First-principles data

DFT-HSE06 gives the (V_Al + Mg_Al) complex in theta-aluminium oxide (charge -1, spin 3/2, on the Al site with 4 O at a mean 1.77 Å and the Al site with 6 O at a mean 1.93 Å, about Cs symmetry, nucleus: Al with 6 O at 1.80 to 1.99 Å, part of the defect, 6.25 Å from the atom with the most spin) (remark: the ground state is unsure; the isotropic part lacks core polarization) an aluminum-27 A-tensor principal value closest to zero of -4.30 MHz, an intermediate-magnitude principal value of the ²⁷Al hyperfine tensor of -4.82 MHz and a ²⁷Al principal hyperfine constant A_ii (largest in magnitude) of -5.34 MHz.

DFT-HSE06 predicts that Zr_Al in wurtzite aluminium nitride (charge 0, spin 1/2, about Cs symmetry, nucleus: Al with 4 N at 1.87 to 1.91 Å, 3.3 Å from the atom with the most spin) (remark: the isotropic part lacks core polarization) has an aluminum-27 A-tensor principal value closest to zero of 16.7 MHz, an intermediate-magnitude principal value of the ²⁷Al hyperfine tensor of 17.3 MHz and a ²⁷Al principal hyperfine constant A_ii (largest in magnitude) of 21.6 MHz.